Simulation summary

| formula | space group | measured | method | result |
|---|---|---|---|---|
| tetragonal Ba$_{4}$PbS$_{5}$ | I4, tetragonal | - | r2SCAN shifted to the HSE06 gap with spin–orbit coupling | n(0) 2.30; high-frequency dielectric constant ε$_{∞}$ 5.27; optical constant n at 589 nm 2.46; Δn(λ → ∞) 0.011; optical birefringence at 589 nm 0.045; constringence 9.5 |
| tetragonal AgSe$_{2}$Y | P$\bar{4}$2$_{1}$m, tetragonal | AgSe2Y (orthorhombic, AgErSe2 type, P212121): density 5.79 g/cm³ (X-ray density) | r²SCAN | shear modulus μ 28.2 GPa; Young modulus 72.8 GPa; negative ratio of transverse to axial strain 0.29; density ρ 5.98 g/cm³; bulk modulus 58.6 GPa; universal elastic anisotropy (A$_{U}$) 0.29 |
| triclinic C$_{10}$H$_{4}$Fe$_{2}$O$_{7}$S | P$\bar{1}$, triclinic | - | r2SCAN+rVV10 | average Bader volume per Fe atom 9.1 Å3; average Bader volume per H atom 6.4 Å3; average Bader volume per C atom 9.5 Å3; average Bader volume per O atom 19.4 Å3; average Bader volume per S atom 23.6 Å3 |
| Na5Y4Si4O16F | I-4 | - | r2SCAN shifted to the HSE06 gap | direct absorption onset at α = 1 μm⁻¹ 7.04 eV; calculated absorption threshold measured from the band-gap energy 0.35 eV; direct absorption onset at α = 10 μm⁻¹ 7.64 eV; α$_{dir}$(589 nm) 0.00 per μm; ideal solar conversion efficiency of a 0.5 micron thick PV cell without phonon-assisted absorption 0.0 % |
| tetragonal Al$_{9}$Ir$_{2}$Y | I4$_{1}$/amd, tetragonal | - | r²SCAN | mean atoms-in-molecules (AIM) charge on Y 1.61 e; mean atoms-in-molecules (AIM) charge on Ir -5.59 e; mean atoms-in-molecules (AIM) charge on Al 1.06 e |
| orthorhombic C$_{6}$H$_{10}$O | P2$_{1}$2$_{1}$2$_{1}$, orthorhombic | - | r2SCAN+rVV10 | electron occupation of the 2p subshell per carbon atom 2.9; occupied C 2p band center relative to the valence band maximum -4.63 eV; electron occupation of the 1s subshell per hydrogen atom 0.7; occupied H 1s band center relative to the valence band maximum -4.78 eV; electron occupation of the 2p subshell per oxygen atom 4.6; occupied O 2p band center relative to the valence band maximum -3.35 eV |
| rhombohedral BeBi$_{2}$Cs$_{4}$ | R$\bar{3}$m, rhombohedral | - | r2SCAN+rVV10 | formation energy from the elements -0.44 eV/atom |
| Pb2OSe | Pnma | - | r²SCAN | shortest Pb–O bond length 2.34 Å; shortest Pb–Se bond length 2.86 Å |
| cubic BaInPd | P2$_{1}$3, cubic | - | r²SCAN | electron occupation of the 5p subshell per indium atom 2.4; centroid of the occupied In 5p PDOS (E$_{F}$ = 0) -1.77 eV |
| rhombohedral CaCu$_{2}$Si | R$\bar{3}$m, rhombohedral | - | r²SCAN | bulk modulus 74 GPa |
| orthorhombic Ce$_{2}$GaPt | Amm2, orthorhombic | - | r²SCAN | orbital-resolved DOS at E$_{F}$ for Ce 5d (eV⁻¹ per Ce atom) 0.70; orbital-resolved DOS at E$_{F}$ for Ce 4f (eV⁻¹ per Ce atom) 0.99; orbital-resolved DOS at E$_{F}$ for Pt 5d (eV⁻¹ per Pt atom) 0.16; orbital-resolved DOS at E$_{F}$ for Ga 4s (eV⁻¹ per Ga atom) 0.018; orbital-resolved DOS at E$_{F}$ for Ga 4p (eV⁻¹ per Ga atom) 0.72 |
| Sc6MgAl3 | P21/m | - | r²SCAN | N(E$_{F}$) 0.78 per eV per atom |